Simulation summary

According to r²SCAN, an oxygen–silicon divacancy (V_O–V_Si) in sinoite (Si2N2O) (energetically preferred configuration in each charge state) (remark: the spin is unsure; not checked against measurements) has an Ω_rel at q = 0 of 2.6 Å3.
At the DD-r2SCAN level, the C-Sr pair (C_O–Sr_Hf) in baddeleyite-type HfO2 (energetically preferred configuration in each charge state) (remark: the pair may not be bound; not checked against measurements) shows a relaxation volume (charge state -3, electron reservoir at the VBM) of 23.7 Å3 and a defect relaxation volume in charge state -3 at E_F = E_CBM of 19.9 Å3.
According to HSE, the Ca-Ca pair (Ca_La–Ca_La) in rhombohedral perovskite LaAlO3 (energetically preferred configuration in each charge state) (remark: rough, as the host's stress is far from linear; not checked against measurements) has a relaxation volume (charge state +1, electron reservoir at the VBM) of -3.0 Å3 and a defect relaxation volume in charge state +1 at E_F = E_CBM of -4.4 Å3.
According to r²SCAN, the As–vacancy pair (E center) (As_Ge–V_Ge) in diamond-cubic Ge (No. 227) (energetically preferred configuration in each charge state) (remark: the spin is unsure) has a relaxation volume (charge state -1, electron reservoir at the VBM) of -16.2 Å3, a defect relaxation volume in charge state -1 at E_F = E_CBM of -23.7 Å3, a ∂E^f/∂ε_biax, (001) plane, tensile ε > 0, q = -1, E_F = VBM of 95 meV/%, a strain sensitivity of the defect formation energy under [110] uniaxial tensile stress, signed minimum over orientations (q = -1, Fermi level at VBM) of 14 meV/% and a maximum strain derivative of the defect formation energy over orientations, uniaxial tension along [110], charge state -1, Fermi level at the VBM of 78 meV/%.
According to HSE, a Co-on-Zn substitution (Co_Zn) in zinc-blende ZnTe (energetically preferred configuration in each charge state) (remark: not checked against measurements) has a relaxation volume (charge state -1, electron reservoir at the VBM) of -6.4 Å3, a defect relaxation volume in charge state -1 at E_F = E_CBM of -23.9 Å3, a ∂E^f/∂ε_biax, (001) plane, tensile ε > 0, q = -1, E_F = VBM of 18 meV/%, a strain sensitivity of the defect formation energy under [110] uniaxial tensile stress, signed minimum over orientations (q = -1, Fermi level at VBM) of 3 meV/% and a maximum strain derivative of the defect formation energy over orientations, uniaxial tension along [110], charge state -1, Fermi level at the VBM of 14 meV/%.
According to DD-r2SCAN, Mg on In's site next to Si on In's site in zinc-blende InP (F-43m) (in its lowest form at each charge) has an Ω_rel at q = 0 of -19.4 Å3, a (dE_f/dε_∥)_min over orientations, (001) biaxial strain, tension positive, q = 0 of 69 meV/%, a biaxial strain coefficient of the defect formation energy ((001) plane, tensile positive), highest value over all orientations, charge state 0 of 83 meV/%, a lowest slope of formation energy vs. tensile strain among defect orientations, uniaxial stress along [110], charge 0 of 31 meV/% and a rate of change of the formation energy with uniaxial-stress tensile strain along [110], q = 0, highest value over orientations of 41 meV/%.
According to HSEsol, Li on Zn's site next to Li on Zn's site in wurtzite ZnO (P63mc) (in its lowest form at each charge) (remark: the pair may not be bound; not checked against measurements) has a relaxation volume (charge state -2, electron reservoir at the VBM) of -5.9 Å3, a defect relaxation volume in charge state -2 at E_F = E_CBM of -10.6 Å3, a ∂E^f/∂ε_biax, (001) plane, tensile ε > 0, q = -2, E_F = VBM of 67 meV/%, a strain sensitivity of the defect formation energy under [100] uniaxial tensile stress, signed minimum over orientations (q = -2, Fermi level at VBM) of 17 meV/% and a maximum strain derivative of the defect formation energy over orientations, uniaxial tension along [100], charge state -2, Fermi level at the VBM of 19 meV/%.
According to r²SCAN, Fe on Ga's site next to Zn on Ga's site in wurtzite GaN (P63mc) (in its lowest form at each charge) (remark: not checked against measurements) has a relaxation volume (charge state -1, electron reservoir at the VBM) of 2.4 Å3, a defect relaxation volume in charge state -1 at E_F = E_CBM of -3.3 Å3, a ∂E^f/∂ε_biax, (001) plane, tensile ε > 0, q = -1, E_F = VBM of -23 meV/% and a strain sensitivity of the charged-state formation energy at the VBM, q = -1, uniaxial tensile stress along [100], signed per unit tensile strain of -8 meV/%.